Simulation summary

Q: What does G0W0@r²SCAN (with r²SCAN's spin-orbit coupling added) give for Na3TeF (#221)?
A: The calculated ΔEg (direct minus fundamental, SOC-corrected G0W0) is 0.08 eV.

Task: estimate the G0W0@r²SCAN (with r²SCAN's spin-orbit coupling added) result for MgSe2 (#58).
Answer: calculated ΔEg (direct minus fundamental, SOC-corrected G0W0) 0.18 eV

Task: estimate the G0W0@r²SCAN (with r²SCAN's spin-orbit coupling added) result for ZnAlSbTe (#160).
Answer: calculated ΔEg (direct minus fundamental, SOC-corrected G0W0) 0.00 eV

Q: What does G0W0@r²SCAN (with r²SCAN's spin-orbit coupling added) give for double perovskite Ca2AlTaO6?
A: The calculated ΔEg (direct minus fundamental, SOC-corrected G0W0) is 0.08 eV.

Task: estimate the G0W0@r²SCAN (with r²SCAN's spin-orbit coupling added) result for HfSnO4 (#13).
Answer: calculated ΔEg (direct minus fundamental, SOC-corrected G0W0) 0.06 eV

Task: estimate the G0W0@r²SCAN (with r²SCAN's spin-orbit coupling added) result for HgBe4Te5 (#82).
Answer: calculated ΔEg (direct minus fundamental, SOC-corrected G0W0) 0.61 eV